Computed values

With r²SCANh, we obtain for FrRb11(OCN)11(SCN) [P1] an average volume per atom of 19 A^3/atom.